crystal	symmetry	theory	result
Ge5La5Si2	C2/m	r2SCAN meta-GGA	unscreened plasma energy of free electrons 2.73 eV; least unscreened plasma energy over polarisations 2.00 eV; lowest plasmon 13.73 eV; sunlight absorbed by an opaque piece 46 %; daylight through a 10 nm film 23 %; width of hyperbolic range 0.00 eV
AlGa10Mg6	P-31m	r2SCAN meta-GGA	plasma frequency 6.92 eV; rms Fermi velocity 9.78 ×10⁵ m/s; resistivity times mean free path 10.6 ×10⁻¹⁶ Ω m²; lowest plasma frequency 6.85 eV; highest plasma frequency 7.06 eV; resistivity times mean free path along best axis 10.2 ×10⁻¹⁶ Ω m²